Q: What does HSE06 hybrid DFT give for the Cl_{Se} defect in 2H-Se₂W (remark: at or just beyond a band edge in HSE06)?
A: The (−/0) defect level above the top of the valence band is 1.50 eV and the (−/0) defect level below the bottom of the conduction band is -0.05 eV.

Q: What does HSE06 hybrid DFT give for the V_{Al} defect in Al₂Cu₂S₃Se (C2) (remark: further charges may be stable)?
A: The (−/0) defect level above the top of the valence band is 0.41 eV, the (−/0) defect level below the bottom of the conduction band is 2.44 eV, the (2−/−) defect level above the top of the valence band is 1.03 eV, the (2−/−) defect level below the bottom of the conduction band is 1.82 eV, the (3−/2−) defect level above the top of the valence band is 1.57 eV and the (3−/2−) defect level below the bottom of the conduction band is 1.28 eV.